Calculated properties

compound & space group & case & method & remark & result \\
\hline
oxidation of the Ge–Sn bond in the GeSn cluster model GeF$_{3}$-SnH$_{3}$ by H$_{2}$O$_{2}$ in aqueous solution & - & stepwise oxidative pathway, 1 M etchant, 3 added explicit waters & PBE0-D3(BJ)/SMD//B3LYP-D4 & this method missed its lab check & Gibbs energy of the reactant complex relative to the separated reactants (25 °C) 28.4 kJ/mol; Gibbs energy of the first intermediate relative to the separated reactants (with the bond whole, 25 °C) 27.9 kJ/mol; Gibbs energy of the second transition state relative to the separated reactants (Ge-O forms and Sn-O breaks, 25 °C) 39.8 kJ/mol; Gibbs energy of the second intermediate relative to the separated reactants (adduct, 25 °C) 30.9 kJ/mol; Gibbs energy of the third transition state relative to the separated reactants (Sn-O forms, Ge-Sn breaks and Ge-O breaks, 25 °C) 79.4 kJ/mol; Gibbs energy of the third intermediate relative to the separated reactants (with the bond broken and nothing in its place, 25 °C) 31.3 kJ/mol \\
cubic C & Fd-3m & Mg interstitial (Mg$_\text{i}$), BTE-RTA, T = 300 K, q = +2, n$_{def}$ = 1e20 cm⁻³, carrier-phonon scattering not included & HSE06 (partly with r²SCAN force constants) + T-matrix and Boltzmann transport & the same calculation in r2SCAN missed its lab check on dopants that give free carriers; from a small supercell, whose images affect the defect strongly & phonon frequency (below which 50% of the heat is carried) 4.4 THz; phonon mean free path (below which 50% of the heat is carried) 3300 nm \\
m-HfO$_{2}$ & - & Te dopant on an O site (TeO), O site in a shell of 4 Hf, mean radius 2.20 Å, charge states +4 and +3 with net moments of 0 μB and 1 μB respectively & HISS & it has rearranged away from the named sites; one charge is never the lowest (negative U); an unsure charge correction; from an extrapolated curve; such barriers missed their lab check, and real ones can be far lower & classical capture barrier from the configuration-coordinate curves (electron capture at charge +4) 0.66 eV \\
bare W(110) & - & reaction MoOCl4 → MoOCl3* + Cl* at a full inhibitor layer of acetic acid (bound by AcOH → C2H3O2* + ½ H2; 7.4 per nm²), 1.48 nm² cell, gas at 10 Pa & transition-state theory on rev-vdW-DF2//r²SCAN+rVV10 & not checked against measurements; each molecule is taken to wait as the bound ion; from a constrained structure, not a true saddle; the inhibitors move aside, over an unknown barrier; the top may be a constrained point on the way into the layer; with estimated vibrations & log10 of the reverse rate constant in s⁻¹ (400 °C) 1.0 \\